Computed values

Task: estimate the GGA-PBE result for AlCuCo (110) (No. 216) (t_film = 5.9 Å) (remark: doubtful).
Answer: average nearest-neighbour interatomic distance 2.370 Å, slab thickness between the outermost nuclei 4.622 Å and shortest interatomic distance 2.282 Å

Task: estimate the LAK result for AlGaIn2O6 (R3).
Answer: directionally averaged hole effective mass (harmonic mean) 1.868 m₀